According to r2SCAN, calcium platinum germanide (CaPt2Ge2) (P4/nmm) has a resistivity times mean free path along worst axis of 94.4 ×10⁻¹⁶ Ω m².

According to r2SCAN, niobium palladium phosphide (NbPdP2) (Pnma) has a resistivity times mean free path along worst axis of 38.8 ×10⁻¹⁶ Ω m².

At the r2SCAN level, Ti5C3As2 (R-3m) shows a resistivity times mean free path along worst axis of 15.1 ×10⁻¹⁶ Ω m².

At the r2SCAN level, intermetallic TaAu2Zn (P4/mmm) shows a resistivity times mean free path along worst axis of 11.0 ×10⁻¹⁶ Ω m².

At the r2SCAN level, calcium ruthenium arsenide (CaRu2As2) (I4/mmm) shows a resistivity times mean free path along worst axis of 25.4 ×10⁻¹⁶ Ω m².

According to r2SCAN+rVV10, Mn2RuTe6 (P-31m) has a resistivity times mean free path along worst axis of 60.8 ×10⁻¹⁶ Ω m².

According to r2SCAN, intermetallic CrMn3Pt12 (P4/mmm) has a resistivity times mean free path along worst axis of 9.74 ×10⁻¹⁶ Ω m² and a spin polarisation of current of 10 %.

According to r2SCAN+rVV10, Ba8As5Te (I-4) has a resistivity times mean free path along worst axis of 64.5 ×10⁻¹⁶ Ω m².